Computed values

| formula | system | functional | remark | lower limit of log10(uptake rate on oxidized Cu / uptake rate on SiO₂) at 150 °C | lower limit of log10(uptake rate on oxidized Cu / uptake rate on SiO₂) at 250 °C | lower limit of log10(uptake rate on oxidized Cu / uptake rate on SiO₂) at 350 °C | upper estimate of the log10 relative uptake rate, surface-oxidized Cu versus SiO₂, at 150 °C | upper estimate of the log10 relative uptake rate, surface-oxidized Cu versus SiO₂, at 250 °C | upper estimate of the log10 relative uptake rate, surface-oxidized Cu versus SiO₂, at 350 °C |
|---|---|---|---|---|---|---|---|---|---|
| Cu2O(100) with 5.6 bridging OH per nm² (a model of copper's native oxide) versus amorphous SiO2 with 4.1 OH per nm² | initial uptake of HfCl4 after the inhibitor ethanol (100 Pa; a layer with a one-molecule gap in each cell wherever it stays), precursor at 10 Pa | transition-state theory on r²SCAN+rVV10 (no better than guessing on published processes) | this method missed its lab check on sticking probabilities; first steps on ideal surfaces, not a film's selectivity; one patch of a glass that a learned potential made; the limits are for a further step that takes 1 s or no time; the slab has a lower form; this approach missed its lab check on selectivity; uptake on oxidised Cu may be too low | -2.5 | -2.8 | -3.0 | 0.0 | 0.0 | 0.0 |